{"compound": "Fe2SrSb2", "space_group": "P-3m1, #164", "method": "hybrid DFT (HSE06)", "remark": "doubtful: it relaxed to a cell whose proportions differ from the given one's by over 8%; without LO-TO splitting", "highest zone-center phonon frequency [cm-1]": 223}
{"compound": "VSc3O4Br4", "space_group": "Fmm2, #42", "system": "at a pressure of 3 GPa", "method": "r2SCAN+D3(BJ)-ATM", "net magnetic moment [μB/atom]": 0.17}
{"compound": "ordered Cd0.6Hg0.4S", "space_group": "R3m, #160", "system": "-2% uniaxial deformation along [0001]", "method": "MS0", "energy relative to the unstrained cell [meV/atom]": 2.379, "uniaxial stress, positive in tension [GPa]": -1.285}
{"compound": "LiKSO4", "space_group": "F-43m, #216", "method": "DFT (PBEsol)", "remark": "doubtful", "hole mass (harmonic mean over directions) [m_e]": 2.563}
{"compound": "InNaRbKF6", "space_group": "F-43m, #216", "method": "hybrid DFT (HSE06)", "remark": "doubtful: the cell and its end members may not have kept one structure", "energy of mixing from Rb2NaInF6 and K2NaInF6 in the Fm-3m structure [meV/atom]": 0.893}
{"compound": "Au2In", "space_group": "Cmc21", "method": "DFT (PBEsol)", "density of states within about 0.2 eV of the Fermi level [states/eV per atom]": 0.255, "Drude plasma energy (mean over directions) [eV]": 6.734, "resistivity times mean free path, ρλ (mean over directions) [10⁻¹⁶ Ω m²]": 12.77}
{"compound": "GaPdLaCa", "space_group": "F-43m, #216", "method": "PET-OMat-S (machine-learned potential)", "formation energy [eV/atom]": -0.59}
{"compound": "HfSn2GeO8", "space_group": "P2/m", "method": "DD-r2SCANH", "calculated band gap [eV]": 4.40}
{"compound": "AuScO2", "space_group": "P63/mmc, #194", "system": "-1% (0001) biaxial strain", "method": "PET-OMat-S (machine-learned potential)", "energy relative to the unstrained cell [meV/atom]": 1.652, "mean in-plane stress, positive in tension [GPa]": -1.941}
{"compound": "RbFr2H3", "space_group": "I4/mmm, #139", "system": "biaxially strained by -3% in the (100) plane, cell otherwise fixed", "method": "SG4", "lowest optical phonon at the zone centre (negative if imaginary) [cm⁻¹]": 23.55}
{"compound": "Ag3Ca2", "space_group": "P-3m1, #164", "method": "PET-MAD-S 1.6 (machine-learned potential)", "elastic constant C44 [GPa]": 20.75, "Poisson's ratio (Hill average)": 0.368, "longitudinal speed of sound in a polycrystal [km/s]": 2.559, "transverse speed of sound in a polycrystal [km/s]": 1.170, "elastic Debye temperature [K]": 131.1}
{"compound": "ordered Hg0.2Cd0.8Se0.2Te0.8", "space_group": "R3m, #160", "method": "DFT (r2SCAN)", "hole mass (harmonic mean over directions) [m_e]": 0.129}
{"compound": "Sc2PN", "space_group": "R-3m", "method": "hybrid DFT (HSE06)", "density of states within about 0.2 eV of the Fermi level [states/eV per atom]": 0.103}
{"compound": "RhRbCs2Cl6", "space_group": "Fm-3m, #225", "method": "DFT (PBEsol)", "remark": "without LO-TO splitting", "highest zone-center phonon frequency [cm-1]": 330}
{"compound": "Ge2SSe3", "space_group": "Cm", "system": "-1.2% biaxial strain in the (001) plane", "method": "PBEsol+D3(BJ)", "calculated smallest direct gap [eV]": 0.692}
{"compound": "Ti2PbBaO6", "space_group": "Pmm2, #25", "method": "hybrid DFT (HSE06)", "calculated band gap [eV]": 3.38}
{"compound": "ZnNiLa2", "space_group": "Fm-3m, #225", "method": "PET-OMat-S (machine-learned potential)", "volume [Å³/atom]": 24.4}
{"compound": "HfZrO4", "space_group": "Pmn21", "system": "-1.5% uniaxial strain along [100]", "method": "DFT (r2SCAN)", "static dielectric constant": 26.5, "measured": "Hf0.5Zr0.5O2 (alloy, Pca21): static permittivity 36 (10 nm film, 1 kHz, zero bias, oxygen-rich (10 s ozone dose), ferroelectric, small-signal capacitance)"}
{"compound": "Al4In2P5Sb", "space_group": "P3m1, #156", "method": "B3PW91", "calculated band gap [eV]": 1.48}
{"compound": "Sn2ZrSiO6", "space_group": "R3", "method": "optB86b-vdW", "calculated smallest direct gap [eV]": 2.876}
{"compound": "HgBiOTe", "space_group": "Cmme", "system": "at 1.5 GPa", "method": "hybrid DFT (HSE06)", "density of states within about 0.2 eV of the Fermi level [states/eV per atom]": 0.527}
{"compound": "ZnW", "space_group": "P21/m, #11", "method": "optB88-vdW", "density of states within about 0.2 eV of the Fermi level [states/eV per atom]": 0.325}
{"compound": "Rb2Cs2OAt2", "space_group": "I4/mmm, #139", "method": "DFT (PBEsol)", "formation energy [eV/atom]": -1.34}
{"compound": "CdPb2Se2Te", "space_group": "P3m1, #156", "method": "BEEF-vdW", "formation energy [eV/atom]": -0.49}